Computed values

Q: What does PBEsol ΔSCF on r²SCAN geometries give for the N–vacancy complex (N<sub>O</sub>–Vac<sub>O</sub>) in monoclinic ZrO<sub>2</sub> in P2<sub>1</sub>/c (charge -1, on the O site with 4 Zr at 2.15 to 2.27 Å, atom: Zr with 5 O at 2.08 to 2.25 Å and 1 N at 2.14 Å, 2.1 Å from the defect) (remark: such values missed their lab check, which had only other elements)?
A: The core-level Zr 3d binding-energy shift (relative to the perfect crystal) is -1.23 eV.

Task: estimate the HSE06 ΔSCF on r²SCAN geometries result for N at the O position in ordered Hf<sub>0.5</sub>Zr<sub>0.5</sub>O<sub>2</sub> in Pc (polar orthorhombic phase, Hf and Zr in alternate (001) planes, charge -1, on the O site with 2 Hf at 2.12 to 2.24 Å and 2 Zr at 2.15 to 2.26 Å, atom: Zr with 6 O at 2.08 to 2.29 Å and 1 N at 2.10 Å, 2.1 Å from the defect) (remark: such values missed their lab check, which had only other elements).
Answer: core-level Zr 3d binding-energy shift (relative to the perfect crystal) -0.75 eV